At the DFT-HSE06 level, Na6BaCa3Nb2P8 [P-3m1] shows a calculated E_gap of 1.25 eV. According to DFT-PBEsol, Nb4V3 [P6/mmm] has a calculated E_gap of 0.00 eV. According to r²SCANh, YWN3 [Pna21] has a calculated E_gap of 2.18 eV. According to DFT-HSE06, Ca3MgB8O16 [P21] has a calculated E_gap of 8.44 eV.